Computed values

Calculations on the aqueous conversion of [Ce(O2)(H2O)6]²⁺ (distorted dodecahedral, singlet, ligand bound by 2 O) to [Ce(O2)(H2O)5]²⁺ (pentagonal bipyramidal, singlet, ligand bound by 2 O) (balanced by liquid water; ligand, in any protonation state: peroxide) with r2SCAN-D4/SMD//B3LYP-D4 with no outer waters (remark: not checked against measurements; a structure keeps a stray imaginary mode) yield a standard ΔG at 25 °C of 16.1 kJ/mol.
With r2SCAN-D4/SMD//B3LYP-D4 with no outer waters, we obtain for the aqueous conversion of [Mg(C2H6O7P2)(H2O)4] (octahedral, singlet, ligand bound by 2 phosphoryl O, protonated at alcohol O and phosphoryl O ×2) to [Mg(C2H6O7P2)(H2O)3] (octahedral, singlet, ligand bound by 1 alcohol OH and 2 phosphoryl O, protonated at coordinated alcohol O and phosphoryl O ×2) (balanced by liquid water; ligand, in any protonation state: 1-hydroxyethane-1,1-diphosphonate) (remark: not checked against measurements) a standard ΔG at 25 °C of 8.3 kJ/mol.
Calculations on the aqueous conversion of [Fe(CN)3(H2O)3] (octahedral, doublet, ligand bound by 3 C) to [Fe(CN)3(H2O)3] (octahedral, sextet, ligand bound by 3 C) (ligand, in any protonation state: cyanide) with LC-ωPBE-D3(BJ)/SMD//B3LYP-D4 with no outer waters (remark: not checked against measurements) yield a standard ΔG at 25 °C of 63.4 kJ/mol.
With ωB97M-V/SMD//B3LYP-D4 with 12 explicit outer waters and a learned potential's vibrations, we obtain for the aqueous conversion of [Hg(C2H3N3)(H2O)5]²⁺ (octahedral, singlet, ligand bound by 1 ring N, protonated at ring N) to [Hg(C2H3N3)(H2O)4]²⁺ (square pyramidal, singlet, ligand bound by 1 ring N, protonated at ring N) (balanced by liquid water; ligand, in any protonation state: 1,2,4-triazole) (remark: not checked against measurements; unsure by about 10 kJ/mol) a standard ΔG at 25 °C of 6.0 kJ/mol.
With LC-ωPBE-D3(BJ)/SMD//B3LYP-D4 with no outer waters, we obtain for the aqueous conversion of [Co(C3H4N2)2(H2O)4]²⁺ (octahedral, quartet, ligand bound by 2 ring N, protonated at ring N ×2) to [Co(C3H4N2)2(H2O)2]²⁺ (tetrahedral, quartet, ligand bound by 2 ring N, protonated at ring N ×2) (balanced by liquid water; ligand, in any protonation state: imidazole) (remark: not checked against measurements) a standard ΔG at 25 °C of 9.6 kJ/mol.
With PBE0-D3(BJ)/SMD//B3LYP-D4 with no outer waters, we obtain for the aqueous conversion of [Co(OH)2(H2O)4] (octahedral, quartet) to [Co(OH)2(H2O)2] (tetrahedral, quartet) (mass-balanced with liquid-phase water) (remark: not checked against measurements) a standard ΔG at 25 °C of -21.7 kJ/mol.
With ωB97M-V/SMD//B3LYP-D4 with no outer waters, we obtain for the aqueous conversion of [Pb(C2H4O7P2)(H2O)]²⁻ (distorted pyramidal, with the ion at the apex, singlet, ligand bound by 3 phosphoryl O, protonated at alcohol O) to [Pb(C2H4O7P2)(H2O)2]²⁻ (seesaw, singlet, ligand bound by 2 phosphoryl O, protonated at alcohol O) (balanced by liquid water; ligand, in any protonation state: 1-hydroxyethane-1,1-diphosphonate) (remark: not checked against measurements) a standard ΔG at 25 °C of 12.4 kJ/mol.
With r2SCAN-D4/SMD//B3LYP-D4 with no outer waters, we obtain for the aqueous conversion of [CeF3(H2O)3] (distorted octahedral, doublet) to [CeF3(H2O)2] (trigonal bipyramidal, doublet) (balanced by liquid water) (remark: not checked against measurements; Ce's f orbital was held fixed, which can move it by several kJ/mol) a standard ΔG at 25 °C of -0.1 kJ/mol.
Calculations on the aqueous conversion of [TiCl(H2O)5]³⁺ (octahedral, singlet) to [TiCl(H2O)7]³⁺ (square antiprismatic, singlet) (balanced by liquid water) with PBE0-D3(BJ)/SMD//B3LYP-D4 with no outer waters (remark: not checked against measurements) yield a standard ΔG at 25 °C of 39.4 kJ/mol.
Calculations on the aqueous conversion of [In(C5H7NO4)(H2O)3]⁺ (distorted octahedral, singlet, ligand bound by 1 amine N and 2 carboxyl O) to [In(C5H7NO4)(H2O)4]⁺ (pentagonal bipyramidal, singlet, ligand bound by 1 amine N and 2 carboxyl O) (balanced by liquid water; ligand, in any protonation state: L-glutamate) with r2SCAN-D4/SMD//B3LYP-D4 with no outer waters (remark: not checked against measurements) yield a standard ΔG at 25 °C of 20.4 kJ/mol.
With PBE0-D3(BJ)/SMD//B3LYP-D4 with no outer waters, we obtain for the aqueous conversion of [Cu(C5H7O2)(H2O)4]⁺ (octahedral, doublet, ligand bound by 2 carbonyl O) to [Cu(C5H7O2)(H2O)2]⁺ (square planar, doublet, ligand bound by 2 carbonyl O) (balanced by liquid water; ligand, in any protonation state: acetylacetonate) (remark: not checked against measurements) a standard ΔG at 25 °C of -0.6 kJ/mol.
Calculations on the aqueous conversion of [Sb(H2PO4)(OH)2(H2O)2] (roughly square pyramidal, singlet, ligand bound by 1 phosphoryl O, protonated at phosphoryl O ×2) to [Sb(H2PO4)(OH)2] (trigonal pyramidal, singlet, ligand bound by 1 phosphoryl O, protonated at phosphoryl O ×2) (balanced by liquid water; ligand, in any protonation state: phosphate) with r2SCAN-D4/SMD//B3LYP-D4 with no outer waters (remark: not checked against measurements) yield a standard ΔG at 25 °C of -1.2 kJ/mol.
With PBE0-D3(BJ)/SMD//B3LYP-D4 with no outer waters, we obtain for the aqueous conversion of [Hf(HPO4)(OH)4(H2O)]²⁻ (octahedral, singlet, ligand bound by 1 phosphoryl O, protonated at phosphoryl O) to [Hf(HPO4)(OH)4]²⁻ (octahedral, singlet, ligand bound by 2 phosphoryl O, protonated at phosphoryl O) (balanced by liquid water; ligand, in any protonation state: phosphate) (remark: not checked against measurements) a standard ΔG at 25 °C of 8.3 kJ/mol.
Calculations on the aqueous conversion of [MoO2(C3H3O4)(OH)(H2O)] (distorted octahedral, singlet, ligand bound by 2 carboxyl O, protonated at carboxyl O) to [MoO2(C3H3O4)(OH)(H2O)2] (octahedral, singlet, ligand bound by 1 carboxyl O, protonated at carboxyl O) (balanced by liquid water; ligand, in any protonation state: malonate) with r2SCAN-D4/SMD//B3LYP-D4 with no outer waters (remark: not checked against measurements) yield a standard ΔG at 25 °C of -3.7 kJ/mol.
With LC-ωPBE-D3(BJ)/SMD//B3LYP-D4 with no outer waters, we obtain for the aqueous conversion of [Ni(NO3)(OH)(H2O)4] (octahedral, triplet, ligand bound by 1 O) to [Ni(NO3)(OH)(H2O)3] (square pyramidal, triplet, ligand bound by 1 O) (balanced by liquid water; ligand, in any protonation state: nitrate) (remark: not checked against measurements) a standard ΔG at 25 °C of 7.6 kJ/mol.
With r2SCAN-D4/SMD//B3LYP-D4 with no outer waters, we obtain for the aqueous conversion of [Zr(C2H2O3)(OH)2(H2O)3] (distorted pentagonal bipyramidal, singlet, ligand bound by 1 alcohol O and 1 carboxyl O) to [Zr(C2H3O3)(OH)3(H2O)] (octahedral, singlet, ligand bound by 1 alcohol OH and 1 carboxyl O, protonated at coordinated alcohol O) (balanced by liquid water; ligand, in any protonation state: glycolate) (remark: not checked against measurements) a standard ΔG at 25 °C of -7.9 kJ/mol.
Calculations on the aqueous conversion of [ScF5(H2O)]²⁻ (octahedral, singlet) to [ScF5]²⁻ (trigonal bipyramidal, singlet) (mass-balanced with liquid-phase water) with LC-ωPBE-D3(BJ)/SMD//B3LYP-D4 with no outer waters (remark: not checked against measurements) yield a standard ΔG at 25 °C of -3.0 kJ/mol.
Calculations on the aqueous conversion of [Y(C2H5O7P2)(OH)(H2O)6]⁻ (dodecahedral, singlet, ligand bound by 1 phosphoryl O, protonated at alcohol O and phosphoryl O) to [Y(C2H5O7P2)(OH)(H2O)5]⁻ (square antiprismatic, singlet, ligand bound by 2 phosphoryl O, protonated at alcohol O and phosphoryl O) (balanced by liquid water; ligand, in any protonation state: 1-hydroxyethane-1,1-diphosphonate) with LC-ωPBE-D3(BJ)/SMD//B3LYP-D4 with no outer waters (remark: not checked against measurements) yield a standard ΔG at 25 °C of -13.4 kJ/mol.
With ωB97M-V/SMD//B3LYP-D4 with no outer waters, we obtain for the aqueous conversion of [BiCl3(H2O)3] (octahedral, singlet) to [BiCl3(H2O)] (seesaw, singlet) (mass-balanced with liquid-phase water) (remark: not checked against measurements) a standard ΔG at 25 °C of -11.3 kJ/mol.
Calculations on the aqueous conversion of [Pb(C4H4O6)(H2O)] (distorted seesaw, singlet, ligand bound by 1 alcohol OH and 2 carboxyl O, protonated at alcohol O and coordinated alcohol O) to [Pb(C4H4O6)(H2O)3] (square pyramidal, singlet, ligand bound by 2 carboxyl O, protonated at alcohol O ×2) (balanced by liquid water; ligand, in any protonation state: L-tartrate) with r2SCAN-D4/SMD//B3LYP-D4 with no outer waters (remark: not checked against measurements) yield a standard ΔG at 25 °C of 9.7 kJ/mol.
Calculations on the aqueous conversion of [Ru(C2H5O7P2)(H2O)4] (octahedral, doublet, ligand bound by 2 phosphoryl O, protonated at alcohol O and phosphoryl O) to [Ru(C2H5O7P2)(H2O)4] (octahedral, doublet, ligand bound by 1 alcohol O and 1 phosphoryl O, protonated at phosphoryl O ×2) (ligand, in any protonation state: 1-hydroxyethane-1,1-diphosphonate) with LC-ωPBE-D3(BJ)/SMD//B3LYP-D4 with no outer waters (remark: not checked against measurements) yield a standard ΔG at 25 °C of 2.0 kJ/mol.
Calculations on the aqueous conversion of [Cu(C4H13N3)(H2O)2]²⁺ (square pyramidal, doublet, ligand bound by 3 amine N) to [Cu(C4H13N3)(H2O)3]²⁺ (octahedral, doublet, ligand bound by 3 amine N) (balanced by liquid water; ligand, in any protonation state: diethylenetriamine) with PBE0-D3(BJ)/SMD//B3LYP-D4 with no outer waters (remark: not checked against measurements) yield a standard ΔG at 25 °C of 7.2 kJ/mol.
Calculations on the aqueous conversion of [In(C5H7O2)(H2O)4]²⁺ (octahedral, singlet, ligand bound by 2 carbonyl O) to [In(C5H7O2)(H2O)5]²⁺ (capped trigonal prismatic, singlet, ligand bound by 2 carbonyl O) (balanced by liquid water; ligand, in any protonation state: acetylacetonate) with PBE0-D3(BJ)/SMD//B3LYP-D4 with no outer waters (remark: not checked against measurements; a structure keeps a stray imaginary mode) yield a standard ΔG at 25 °C of 20.5 kJ/mol.
Calculations on the aqueous conversion of [Ti(OH)4(H2O)2] (distorted octahedral, singlet) to [Ti(OH)4] (tetrahedral, singlet) (mass-balanced with liquid-phase water) with r2SCAN-D4/SMD//B3LYP-D4 with no outer waters (remark: not checked against measurements) yield a standard ΔG at 25 °C of -17.3 kJ/mol.
Calculations on the aqueous conversion of [Ca(H2O)9]²⁺ (tricapped trigonal prismatic, singlet) to [Ca(H2O)8]²⁺ (square antiprismatic, singlet) (mass-balanced with liquid-phase water) with LC-ωPBE-D3(BJ)/SMD//B3LYP-D4 with no outer waters (remark: not checked against measurements) yield a standard ΔG at 25 °C of -23.5 kJ/mol.
With ωB97M-V/SMD//B3LYP-D4 with 12 explicit outer waters and a learned potential's vibrations, we obtain for the aqueous conversion of [Cu(C2H3N)(H2O)3]⁺ (tetrahedral, singlet, ligand bound by 1 N) to [Cu(C2H3N)(H2O)2]⁺ (T-shaped, singlet, ligand bound by 1 N) (balanced by liquid water; ligand, in any protonation state: acetonitrile) (remark: not checked against measurements; unsure by about 10 kJ/mol) a standard ΔG at 25 °C of 11.0 kJ/mol.
Calculations on the aqueous conversion of [B(C6H6O7)(OH)(H2O)] (tetrahedral, singlet, ligand bound by 1 alcohol O and 1 carboxyl O, protonated at carboxyl O ×2) to [B(C6H6O7)(OH)] (trigonal planar, singlet, ligand bound by 1 alcohol O and 1 carboxyl O, protonated at carboxyl O ×2) (balanced by liquid water; ligand, in any protonation state: citrate) with ωB97M-V/SMD//B3LYP-D4 with 12 explicit outer waters and a learned potential's vibrations (remark: not checked against measurements; unsure by about 10 kJ/mol) yield a standard ΔG at 25 °C of 5.0 kJ/mol.
With ωB97M-V/SMD//B3LYP-D4 with no outer waters, we obtain for the aqueous conversion of [MoF6(H2O)] (capped trigonal prismatic, singlet) to [MoF6] (octahedral, singlet) (mass-balanced with liquid-phase water) (remark: not checked against measurements) a standard ΔG at 25 °C of 0.4 kJ/mol.
With LC-ωPBE-D3(BJ)/SMD//B3LYP-D4 with no outer waters, we obtain for the aqueous conversion of [Zr(O2)(H2O)6]²⁺ (distorted dodecahedral, singlet, ligand bound by 2 O) to [Zr(HO2)(OH)(H2O)5]²⁺ (dodecahedral, singlet, ligand bound by 1 O and 1 OH, protonated at coordinated O) (balanced by liquid water; ligand, in any protonation state: peroxide) (remark: not checked against measurements) a standard ΔG at 25 °C of 8.0 kJ/mol.
Calculations on the aqueous conversion of [Ag(C3H4N2)(H2O)2]⁺ (T-shaped, singlet, ligand bound by 1 ring N, protonated at ring N) to [Ag(C3H4N2)(H2O)]⁺ (linear, singlet, ligand bound by 1 ring N, protonated at ring N) (balanced by liquid water; ligand, in any protonation state: imidazole) with r2SCAN-D4/SMD//B3LYP-D4 with no outer waters (remark: not checked against measurements) yield a standard ΔG at 25 °C of -6.3 kJ/mol.
With ωB97M-V/SMD//B3LYP-D4 with no outer waters, we obtain for the aqueous conversion of [CeCl(H2O)7]³⁺ (square antiprismatic, singlet) to [CeCl(H2O)9]³⁺ (bicapped square antiprismatic, singlet) (balanced by liquid water) (remark: not checked against measurements) a standard ΔG at 25 °C of 34.7 kJ/mol.
Calculations on the aqueous conversion of [AsO(OH)3] (tetrahedral, singlet) to [As(OH)5] (trigonal bipyramidal, singlet) (mass-balanced with liquid-phase water) with ωB97M-V/SMD//B3LYP-D4 with 12 explicit outer waters and a learned potential's vibrations (remark: not checked against measurements; unsure by about 10 kJ/mol) yield a standard ΔG at 25 °C of 32.0 kJ/mol.